Simulation summary

V2F7 (space group #15); r2SCAN+U; pressure derivative of the band gap -23.5 meV/GPa; theoretical band-gap deformation potential dE_g/d ln V 0.22 eV; theoretical rate of change of the minimum vertical gap with the natural logarithm of volume 0.47 eV; logarithmic derivative of the magnetic moment with respect to volume 0.01; bulk modulus of elasticity 9.4 GPa
VBiO4 (space group #52); DFT (r2SCAN); pressure derivative of the band gap -34.2 meV/GPa; theoretical band-gap deformation potential dE_g/d ln V 2.39 eV; theoretical rate of change of the minimum vertical gap with the natural logarithm of volume 2.65 eV; bulk modulus of elasticity 69.9 GPa; vs experimental value: VBiO4 (C2/c): bulk modulus = 150 GPa